Calculated properties

MgCdSe2 (P21/m, No. 11) was studied in HSE06 hybrid DFT, where its computed energy band gap equals 1.80 eV.